Calculated properties

Formula & Space group & Method & Result \\
\hline
CaZnSiGeN4 & I-4 & LDA & conduction-band effective mass 0.29 m_0 \\
body-centered cubic tantalum & - & r²SCAN & density of states N(E) averaged over approximately EF ± 0.4 eV 1.286 states/eV per atom \\